Formula, Space group, System, Method, Result
Y3AuAl3Ge2, P-62m, -, DFT (r2SCAN), electronic DOS at the Fermi energy 0.47 per eV per atom
Ba₂MoNdO₆, #12, -, r2SCAN+U, Bader partial charge averaged over Ba sites 1.58 e; Bader partial charge averaged over Nd sites 2.15 e; Bader partial charge averaged over Mo sites 2.67 e; Bader partial charge averaged over O sites -1.33 e
CCo₂NiSc, #123, -, DFT (r2SCAN), Bader partial charge averaged over Sc sites 1.57 e; Bader partial charge averaged over Co sites -0.03 e; Bader partial charge averaged over Ni sites -0.19 e; Bader partial charge averaged over C sites -1.31 e
hexagonal MnO₃Sr, #194, -, r2SCAN+U, me* (DOS) 4.7 m_e; conduction band effective density of states Nc at room temperature 2.6e+20 cm⁻³; energy of the next same-spin conduction band above the lowest conduction band 0.00 eV; hole mass 1.7 m_e; valence-band density-of-states effective mass 1.6 m_e; valence band effective density of states Nv at room temperature 5.1e+19 cm⁻³
F₆InK₂Li, #225, -, DFT (r2SCAN), ΔE_hull 0.0 meV/atom; cohesive energy 4.13 eV/atom; density 3.77 g/cm³
YZn2Ga, Amm2, -, DFT (r2SCAN), occupation n_4d per Y atom 2.6; DOS-weighted average of E − EF over occupied Y 4d states -2.37 eV; occupation n_3d per Zn atom 9.9; DOS-weighted average of E − EF over occupied Zn 3d states -7.62 eV; occupation n_4s per Ga atom 1.2; DOS-weighted average of E − EF over occupied Ga 4s states -6.84 eV
CuLaSe₃Sn, #63, 119Sn Mössbauer resonance, r2SCAN+rVV10, Sn Mössbauer isomer shift with respect to CaSnO₃ or SnO₂ 3.92 mm/s; quadrupolar splitting for Sn 0.31 mm/s; EFG tensor eigenvalue Vzz for Sn -3.64 ×10²¹ V/m²; EFG asymmetry parameter η at the Sn site 0.27
MgNb3Ir4, P4/mmm, -, DFT (r2SCAN), mean Mg Bader volume 5.0 Å^3; mean Nb Bader volume 12.5 Å^3; mean Ir Bader volume 20.8 Å^3